Computed values

Within DFT (r2SCAN), monoclinic TlAgHfSeS2 in P21/m is found to have a formation energy per atom of -1.04 eV per atom.
BaCaZn17 in R3m was studied in DFT (r2SCAN), where its formation energy per atom equals -0.17 eV per atom.
Within r2SCAN+U, Ba3Fe2PtO9 in P63mc is found to have a formation energy per atom of -2.08 eV per atom.
Within DFT (r2SCAN), cubic hafnium nickel arsenide Hf3Ni3As4 in I-43d is found to have a formation energy per atom of -0.85 eV per atom.
Within r2SCAN+U, triclinic V4O5(PO4)2 in P1 is found to have a formation energy per atom of -2.48 eV per atom.
Within DFT (r2SCAN), orthorhombic YRh2Al5 intermetallic in Immm is found to have a formation energy per atom of -0.79 eV per atom.
Within DFT (r2SCAN), monoclinic Ti2Pd5 intermetallic in C2/c is found to have a formation energy per atom of -0.56 eV per atom.
Sc4Pt2Cu in R-3m was studied in DFT (r2SCAN), where its formation energy per atom equals -0.89 eV per atom.
Within DFT (r2SCAN), hexagonal CaLaPd4In2 intermetallic in P-6m2 is found to have a formation energy per atom of -0.78 eV per atom.
BaSn(PO4)2 in P-3 was studied in DFT (r2SCAN), where its formation energy per atom equals -2.59 eV per atom.
Within r2SCAN+rVV10, Cu3WTe4 in P-43m is found to have a formation energy per atom of -0.01 eV per atom.
Within r2SCAN+rVV10, monoclinic rubidium lithium neptunium selenide Rb3LiNp2Se6 in C2/m is found to have a formation energy per atom of -1.59 eV per atom.
Within DFT (r2SCAN), cubic Pd2CuAu intermetallic in Fm-3m is found to have a formation energy per atom of -0.06 eV per atom.
rhombohedral potassium sodium neptunium selenide K3NaNp3Se8 in R-3m was studied in r2SCAN+rVV10, where its formation energy per atom equals -1.56 eV per atom.
hexagonal Nb4SnC2P in P-6m2 was studied in DFT (r2SCAN), where its formation energy per atom equals -0.70 eV per atom.
Within DFT (r2SCAN), monoclinic strontium nickel silicide SrNiSi in C2/m is found to have a formation energy per atom of -0.54 eV per atom.
Within DFT (r2SCAN), orthorhombic BaLa3Mg4 intermetallic in Pmmm is found to have a formation energy per atom of -0.07 eV per atom.
NaTlSO4 in P31c was studied in DFT (r2SCAN), where its formation energy per atom equals -1.65 eV per atom.
Within r2SCAN+U, triclinic V4O5F7 in P1 is found to have a formation energy per atom of -2.77 eV per atom.
Within DFT (r2SCAN), cubic MnCo intermetallic in Pm-3m is found to have a formation energy per atom of -0.12 eV per atom.
Within r2SCAN+U, monoclinic cesium copper iron fluoride Cs2Cu3FeF12 in C2/m is found to have a formation energy per atom of -2.34 eV per atom.
Within DFT (r2SCAN), triclinic CsLiN2H4S2O6 in P-1 is found to have a formation energy per atom of -1.25 eV per atom.
Within DFT (r2SCAN), tetragonal HfZr3Zn4 intermetallic in P4/mmm is found to have a formation energy per atom of -0.30 eV per atom.
Within DFT (r2SCAN), cubic cesium mercury iodide CsHg4I in F-43m is found to have a formation energy per atom of -0.50 eV per atom.